Computed values

Q: What does optB86b-vdW give for C4Nb5Mo3 [Cm] (remark: doubtful: it includes the strain energy of another functional's geometry)?
A: The mixing enthalpy with respect to P-3m1 CMo2 and P-3m1 CNb2 is -21.43 meV per atom.